First-principles data

Q: What does DFT-PBEsol give for PtPdSi (Amm2) (uniaxial [100] strain of +3%)?
A: The D(E) averaged from about 0.2 eV below to about 0.2 eV above E_F is 0.223 states/eV per atom, the elastic strain energy is 2.767 meV/atom and the applied uniaxial stress (σ > 0 for tension) is 2.196 GPa.

Task: estimate the GW (G0W0 from r2SCAN) result for C6H8B2O4 (P-1) (+1.2% biaxial strain in the (010) plane).
Answer: computed band-gap energy 5.82 eV

Task: estimate the DFT (LDA) result for ZrCu4Ga (F-43m).
Answer: computed band-gap energy 0.00 eV

Q: What does MS-B86bl give for Nb3S (Pm-3n)?
A: The E_form is -0.13 eV/atom.

Q: What does PBE0@PBE give for B2S3 (P3121)?
A: The computed band-gap energy is 3.79 eV.
Measurements on B2S3 (phase not stated) find a band gap of 3.7 eV.

Task: estimate the DFT (LDA) result for CoPd2 (Immm) (moments alternating up-down-up-down).
Answer: D(E) averaged from about 0.4 eV below to about 0.4 eV above E_F 1.386 states/eV per atom and largest atomic spin magnetic moment 2.000 Bohr magnetons

Task: estimate the DFT-r2SCAN result for Nb5Ir (C2/m).
Answer: average distance from the Nb site to the atoms in its nearest-neighbour shell 2.985 Å

Q: What does DFT-HSE06 give for MgBePbGeAs4 (C2)?
A: The computed band-gap energy is 0.67 eV.

Q: What does DFT (LDA) give for ZrCrIr6 (P4/mmm)?
A: The total magnetic moment per atom is 0.05 μ_B/atom.

Task: estimate the HSE06+D3 result for C4H11NO2Se (Pmn2_1) (lattice fixed to that of C4H11NO2S).
Answer: computed band-gap energy 5.81 eV

Q: What does DFT-PBEsol give for Zn5HgSe3Te3 (P3m1) (P = 1.5 GPa)?
A: The V/N is 25.4 Å3/atom.

Task: estimate the DFT (LDA) result for NpFe2Si2 (I4/mmm) (+3% biaxial strain in the (001) plane).
Answer: total magnetic moment per atom 0.54 μ_B/atom

Task: estimate the r2SCAN+D3(BJ)-ATM result for CsV2S2O (P4/mmm).
Answer: total magnetic moment per atom 0.00 μ_B/atom

Task: estimate the TM result for Sr2YFe3O9 (P-3m1).
Answer: D(E) averaged from about 0.4 eV below to about 0.4 eV above E_F 0.335 states/eV per atom, spin polarization near the Fermi level -49.82 % and largest atomic spin magnetic moment 2.870 Bohr magnetons

Q: What does GW (G0W0 from r2SCAN) give for In7GaSe4S4 (P3m1) (+3% biaxial strain in the (0001) plane)?
A: The computed band-gap energy is 1.00 eV.

Task: estimate the DFT (LDA) result for U4Ir4TlIn (P4/m).
Answer: total magnetic moment per atom 0.16 μ_B/atom